| Formula | Symmetry | Functional | Volume [Å³/atom] |
|---|---|---|---|
| NbMnCoRu | F4̄3m | r2SCAN | 14.1 |